PBEsol+U+SOC predicts that RbFeO6I (space group P312) (at 5 GPa) has a largest spin moment on one atom of 3.139 μB and a largest orbital moment on one atom, in size of 0.021 μB.
MACE-MPA-0 (machine-learned potential) predicts that chalcopyrite silver aluminium selenide (+1% uniaxial strain along [001], other dimensions held) has an energy relative to the unstrained cell of 0.441 meV/atom and a uniaxial stress, positive in tension of 0.558 GPa.